Simulation summary

compound, space group, theory, remark, aggregate shear-wave velocity V_S [km s⁻¹], Debye temperature derived from elastic moduli [K]
As1 Be4 P3 Ra2, Amm2, PET-MAD-S 1.6 (machine-learned potential), -, 2.645, 323.4
Al2 Fe1 Rh3, P4/mmm, HSE, -, 3.343, 470.0
Cd2 S3 Se1 Zn2, Cmm2, BEEF-vdW, -, 2.161, 249.1
Co2NiPt2Cu, I4/mmm, PET-OMat-S (machine-learned potential), -, 2.498, 355.0
Al2 Ga1 N4 Sc1, P2/m, GGA-PBEsol, -, 5.781, 905.0
Li2 S1 Se3 Tl2, C2, GGA-PBEsol, -, 1.478, 166.9
Al3 As1 Ga1 P3, Pmm2, GGA-PBEsol, -, 3.800, 456.4
Cd1 Pb3 S4, Pm-3m, LDA, -, 2.150, 249.6
Y2Ni4Ge2SbAs, Amm2, PET-OMat-S (machine-learned potential), -, 2.312, 300.3
Al6 As2 P1 Sb3, P3m1, GGA-PBEsol, -, 2.958, 333.2
Au2 Ba1 P6 Si4 Sr1, Pm, SevenNet-0 (machine-learned potential), -, 1.488, 173.3
Br1 O4 Sb2 Tl1, P4/mmm, GGA-PBEsol, -, 2.182, 287.8
C2 Co4 Cu1 Fe1 Sc2, I4/mmm, SOGGA, -, 3.756, 565.1
Hg3 S1 Se2 Te1 Zn1, Cm, GGA-PBEsol, -, 1.466, 162.8
Br2 Cl4 Mo1 Rb2, I4/mmm, GGA-PBEsol, -, 1.322, 143.8
Au4 Bi3 Sb1 Sr4, P-43m, GGA-PBEsol, -, 1.501, 163.3
Ge7 Sn3, Imm2, GGA-PBEsol, -, 2.480, 275.8
Mn4CP, I422, GGA-PBEsol, -, 3.349, 532.6
Hf1 Ni1 Si4, R-3m, GGA-PBEsol, -, 3.374, 451.8
Be1 Ge1 Na2 S2 Se2, C2, PET-MAD-S 1.6 (machine-learned potential), -, 2.268, 267.8
Ge3 Lu4 S4 Si1, I-42m, MACE-MPA-0 (machine-learned potential), -, 2.766, 341.7
V7Cr, P-4m2, SevenNet-0 (machine-learned potential), -, 2.518, 358.2
Pt4Mg3In5, P-43m, PET-OMat-S (machine-learned potential), -, 1.234, 148.9
Na2 O4 Sb1 Y1, P2/m, vdW-DF2, -, 3.115, 419.0
Bi1 F4 Se4 Y3, P3m1, HSE06+D3(BJ), -, 2.584, 323.7
Ge1 Mg4 O8 Si1, F-43m, PET-MAD-S 1.6 (machine-learned potential), -, 5.412, 836.3
Sn2HfGeN4, Cm, GGA-PBEsol, -, 2.581, 345.7
Al1 In1 Nb2 O8, P2, GGA-PBEsol, -, 3.532, 530.2
Cd3Zn3S2Se4, Cm, GGA-PBEsol, -, 2.010, 233.0
As4 Au1 In4 Sb1, Imm2, GGA-PBEsol, -, 1.408, 155.4
PtCd3, P4/mmm, r²SCAN, doubtful: two programs disagree under PBEsol, 1.136, 143.1
Co2AlGe, P4/mmm, HSE, -, 3.360, 493.4